Computed values

formula	symmetry	method	calculated minimum direct energy gap [eV]	expt.
KSiO3H	P2_1, #4	HSE06	6.61	-
NaCl-type TlBr	-	HSE06	2.69	TlBr (Pm-3m): smallest direct gap = 3.02 eV